DFT results

With r²SCAN+U, we obtain for K2BaFe6O11 (P4bm) a volume of 15.7 Å³ per atom.
With r²SCAN, we obtain for molybdenum mononitride (P3m1) a magnetic moment of 0.00 μB per atom.
With r²SCAN+rVV10, we obtain for LaAg3Sb2 (P-3m1) a formation energy of -0.50 eV per atom.
With r²SCAN+rVV10, we obtain for Cu3FeIn2Te6 (P-4m2) a density of 6.03 g/cm³, an energy above competing phases of 34 meV/atom and a cohesive energy of 3.35 eV/atom.
Calculations on orthorhombic dicobalt silicide with r²SCAN yield an energy given off on taking up solid S of 1.03 eV per S atom and a mass that the first step takes up as S of 22.0 %.
With r²SCAN, we obtain for Zr3O(0001) (P6_3/mmc) a surface energy of 1.12 J/m².
With r²SCAN+rVV10, we obtain for ZnCO3·5H2O (P2_1/c) a volume of 8.2 Å³ per atom.
With r²SCAN+D4, we obtain for Zr2SBr2 (P6_3/mmc) a magnetic moment of 0.00 μB per atom.
With diffusion Monte Carlo on cohesion (with LDA's fixed nodes), we obtain for Y2ScZrO5N (P31m) a cohesive energy by diffusion Monte Carlo of 7.24 eV per atom.
With r²SCAN+rVV10, we obtain for AgAuO·H2O (P1) a volume of 10.7 Å³ per atom.
Calculations on Zr2CrAg (P4/nmm) with PET-OMat, harmonic, on a structure that the potential relaxed and DFT didn't yield a lowest optical phonon at Γ (negative if imaginary) by a learned potential of 5 cm⁻¹, a highest phonon at Γ without the LO shift by a learned potential of 330 cm⁻¹, a lowest phonon among the waves that double the cell (negative if imaginary) by a learned potential of 3 cm⁻¹, a most imaginary phonon (negative, or 0 if there is none) by a learned potential of 0 cm⁻¹, a top of the phonon spectrum by a learned potential of 330 cm⁻¹ and a mean phonon frequency by a learned potential of 152 cm⁻¹.
Calculations on CaZnZrS4(100) (P4_122) with r²SCAN yield a surface energy of 0.57 J/m².
With r²SCAN+U, we obtain for BiFe2SbO6 (Cmc21) a bulk modulus of 68 GPa.
With r²SCAN+rVV10, we obtain for Zn3O2Te (Pm) a volume of 17.7 Å³ per atom.
With PET-MAD, harmonic, on a structure that the potential relaxed and DFT didn't, we obtain for Ba2Sc2Se5 (C2/c) a lowest optical phonon at Γ (negative if imaginary) by a learned potential of 43 cm⁻¹, a highest phonon at Γ without the LO shift by a learned potential of 293 cm⁻¹, a lowest phonon among the waves that double the cell (negative if imaginary) by a learned potential of 25 cm⁻¹, a most imaginary phonon (negative, or 0 if there is none) by a learned potential of 0 cm⁻¹, a top of the phonon spectrum by a learned potential of 299 cm⁻¹ and a mean phonon frequency by a learned potential of 133 cm⁻¹.
Calculations on BaY2S4(111) (P-4m2) with r²SCAN+rVV10 yield a surface energy of 0.74 J/m².
Calculations on vanadium nitride (P-43m) (nonmagnetic calculation) with r²SCAN yield a formation energy of -1.18 eV per atom. Experimentally, VN (cubic, Fm-3m) has a formation enthalpy of -217 kJ/mol, or -1.12 eV/atom.
With r²SCAN+rVV10, we obtain for MgCr2ZrTe5 (P-6m2) a density of 5.72 g/cm³, an energy above competing phases of 265 meV/atom, a cohesive energy of 3.58 eV/atom and a states at Fermi level of 0.18 per eV per atom.
With HSE, we obtain for Cs2NaH (R-3m) a computed band gap of 0.00 eV.
Calculations on VAsO4 (P21/c) with r²SCAN+U yield a shear modulus of 37 GPa and a Young's modulus of 96 GPa.
With r²SCAN, we obtain for In6B (Cm) a volume of 25.7 Å³ per atom.
With HSE, we obtain for Si5O(PO4)6 (R-3) a computed least direct gap of 7.85 eV.
Calculations on ScRuN (P4/mmm) with r²SCAN yield a largest atomic moment of 1.06 μB, a magnetisation of 0.00 T, a size of the spin polarisation at Fermi level of 0.00 % and a lead of parallel spins over the best other order of -42 meV per magnetic atom.
With r²SCAN, we obtain for Sr7Fe2Al2Ti4As2O17 (I4/mmm) a volume of 13.0 Å³ per atom.
With r²SCAN, we obtain for Ba3NiTe4 (P4/nmm) a largest atomic moment of 0.60 μB, a magnetisation of 0.00 T, a size of the spin polarisation at Fermi level of 0.00 % and a lead of parallel spins over the best other order of -18 meV per magnetic atom.
Calculations on La3Zr5Ta2 (Pm) with r²SCAN yield a density of 7.63 g/cm³, an energy above competing phases of 37 meV/atom, a cohesive energy of 5.58 eV/atom and a states at Fermi level of 0.89 per eV per atom.
Calculations on Sr3MnAsF5 (P4/nmm) with r²SCAN+U yield a largest atomic moment of 4.21 μB, a magnetisation of 0.00 T and a lead of parallel spins over the best other order of -350 meV per magnetic atom.
With r²SCAN+U, we obtain for V3O5F (Pmn2_1) a shear modulus of 93 GPa and a Young's modulus of 239 GPa.
Calculations on GeRu2O6 (Cmmm) with r²SCAN yield a formation energy of -1.36 eV per atom.
Calculations on Th2BTe (R-3m) with r²SCAN+rVV10 yield a magnetic moment of 0.00 μB per atom.
With r²SCAN, we obtain for PbBr2 (Fm-3m) a density of 6.09 g/cm³, an energy above competing phases of 40 meV/atom and a cohesive energy of 2.86 eV/atom. In experiments on PbBr2 (Pnma), the density is 6.667 g/cm³ and the cohesive energy is 2.4 eV per atom.
With r²SCAN, we obtain for Be6P3N (Ia-3) a formation energy of -0.35 eV per atom.